When Cl on O's site (2.3 Å into the monoclinic ZrO2(010) from the electrode's outer plane; nearest its centre are Cl at 0.0 Å, Zr at 2.5 Å and Ti at 2.5 Å) in a stack of monoclinic ZrO2(010) slab contacted on both sides by TiN(001) is calculated with PBEsol on r2SCAN geometries (remark: atoms' shifts narrowly missed their lab check; one small model of the interface; the stack has a lower, rebuilt form; includes a wider rearrangement of the stack; the stack's own moments are left out), the initial-state N 1s binding-energy shift caused by the defect (one atom 3.5 Å from the defect's centre) is 0.11 eV, the initial-state Zr 3d binding-energy shift caused by the defect (one atom 3.6 Å from the defect's centre) is -0.05 eV, the initial-state N 1s binding-energy shift caused by the defect (one atom 3.6 Å from the defect's centre) is 0.12 eV and the initial-state O 1s binding-energy shift caused by the defect (one atom 3.7 Å from the defect's centre) is 0.31 eV.

We ran PBEsol on r2SCAN geometries on interstitial F (1.1 Å outside the electrode's outer plane that the polarization points towards; nearest its centre are F at 0.0 Å, Zr at 2.2 Å and Ti at 2.2 Å) in a stack of orthorhombic Hf0.5Zr0.5O2 between TiN(111) electrodes (remark: atoms' shifts narrowly missed their lab check; one small model of the interface; the stack's own moments are left out) and found that its initial-state N 1s binding-energy shift caused by the defect (one atom 2.9 Å from the defect's centre) is 0.01 eV, its initial-state O 1s binding-energy shift caused by the defect (mean over 4 atoms 2.9 Å from the defect's centre) is 0.02 eV, its initial-state O 1s binding-energy shift caused by the defect (one atom 3.2 Å from the defect's centre) is 0.06 eV, its initial-state O 1s binding-energy shift caused by the defect (one atom 3.3 Å from the defect's centre) is 0.05 eV and its initial-state Ti 2p binding-energy shift caused by the defect (one atom 3.5 Å from the defect's centre) is 0.02 eV.